crystal; space group; theory; remark; energy of mixing ΔE_mix (reference states: ScSb and ScP, both in space group Fm-3m) [meV per atom]
Sc4SbP3; Pm-3m; LAK; doubtful: it includes the strain energy of another functional's geometry; 118.5